- molybdenum (Mo) in Im3̄m, ordered alloy with Nb on 1 of 16 Mo sites, neutral Mo₁₅Nb supercell, space group Pm-3m: PBEsol mean lattice constant a (of the host's cell) 3.139 Å